Computed values

- SnPtS2Te2 [Imm2], +1% uniaxial strain along [010]: r2SCAN meta-GGA D(E) averaged from about 0.4 eV below to about 0.4 eV above EF 0.183 states/eV per atom, strain energy per atom 0.417 meV per atom, uniaxial stress (+ tensile, − compressive) 0.482 GPa
- PdAl₂ [Fm3̄m, #225], biaxially strained by -1% in the (110) plane: MEAM (force field) mean atomic volume 15.6 Å³/atom
- Ca₃CdO₄ [Pmmm, #47]: r2SCAN meta-GGA lowest photon energy hν with α ≥ 10 μm⁻¹ 4.204 eV, R(589 nm) 11.64 %, real part of the complex refractive index at 589 nm 2.036, absorption index k at 589 nm 0.000, real part of the complex refractive index at 193 nm 2.130, absorption index k at 193 nm 0.775
- CSe₂ [P4₂/mnm, #136], at 1.5 GPa: rVV10 mean atomic volume 25.9 Å³/atom
- Co3PdPt2 [Amm2], spins ferromagnetic: DFT (PBEsol) D(E) averaged from about 0.4 eV below to about 0.4 eV above EF 1.016 states/eV per atom, electron spin polarization in an energy window around EF -62.14 %, max. atomic spin moment ms 1.967 μB
- MgZnO₂ [I4₁/amd, #141]: r2SCAN meta-GGA formation energy from the elements -2.30 eV atom⁻¹
- BeCd₅Te₆ [P3m1, #156]: MS0 (remark: doubtful: it includes the strain energy of another functional's geometry) formation energy from the elements -0.40 eV atom⁻¹
- NbVMo₄ [P2₁/m, #11], biaxially strained by +1.2% in the (001) plane: r2SCAN meta-GGA mean atomic volume 15.8 Å³/atom
- Zr₃IrCoNiAl₃ [P6̄, #174]: HSE06 hybrid DFT calculated Eg 0.00 eV
- Na2ZnSnSe4 [I-42m], I-42m order with 33% unlike pairs: SOGGA total energy with respect to the I4̄2m configuration with 100% unlike-atom pairs 45.07 meV per atom
- NiTi₂S₄ [C2/m, #12]: DFT (PBEsol) ρ 4.391 g/cm³, average nearest-neighbour interatomic distance 2.340 Å, unit-cell edge length a 12.49 Å, lattice parameter b 3.342 Å, cell parameter along the c axis 5.762 Å, conventional unit-cell parameter β 117.2 deg
- KTlZn₂As₂ [P3̄m1, #164]: r2SCAN meta-GGA ρ 5.609 g/cm³, average nearest-neighbour interatomic distance 2.774 Å, unit-cell edge length a 4.193 Å, cell parameter along the c axis 10.19 Å, average distance from the As site to its 3 nearest neighbors 2.423 Å
- Ni5TlAs [P4/mmm]: r2SCAN meta-GGA ρ 10.37 g/cm³, average nearest-neighbour interatomic distance 2.413 Å, unit-cell edge length a 3.752 Å, cell parameter along the c axis 6.517 Å, average distance from the Tl site to its 12 nearest neighbors 2.663 Å
- V₄PbSiN₂ [P2/m, #10]: PET-OMAD-S (machine-learned potential) bulk modulus 168 GPa
- Au3Cd2AsO6 [C2/m]: DFT-LDA calculated Eg 0.00 eV
- SrGaSiH [P3m1], +2.4% biaxial strain in the (10-10) plane, other dimensions held: HSE06 hybrid DFT calculated direct gap Eg,dir 1.653 eV, strain energy per atom 8.292 meV per atom, average in-plane stress (tensile positive) 2.845 GPa
- B₄BiAsSb₂ [Amm2, #38], biaxially strained by -1.6% in the (001) plane: evGW0@r2SCAN lowest photon energy hν with α ≥ 10 μm⁻¹ 3.186 eV, R(589 nm) 30.98 %, real part of the complex refractive index at 589 nm 3.510, absorption index k at 589 nm 0.040, real part of the complex refractive index at 193 nm 2.287, absorption index k at 193 nm 3.324
- C₁₈H₈N₄O₂ [C2/m, #12], at 4 GPa: rVV10 harmonic mean of the directional hole effective masses 1.601 m₀
- Li₂ZnGeS₄ [C2, #5]: evGW@r2SCAN calculated Eg 5.06 eV [measured: Li2ZnGeS4 (β, monoclinic, Pc): band gap 3.49 eV]
- NiTaNb2W4 [C2/m]: HSE06 hybrid DFT calculated Eg 0.00 eV
- HfTeSe₄ [P2/m, #10]: r2SCAN+rVV10 mean atomic volume 26.8 Å³/atom
- Cs2La2SSe3 [P3m1]: PBEsol+D3(BJ) mean atomic volume 32.6 Å³/atom
- PdAg [Pmmn, #59]: HSE06 hybrid DFT calculated Eg 0.00 eV
- CsClF₆ [R3̄, #148]: MVS optical transition energy (median) 8.172 eV